First-principles data

orthorhombic Ag5Zn2Al in Pbam, orthorhombic
functional: DFT-r2SCAN
⟨ε2^inter⟩ (800–2500 nm): 23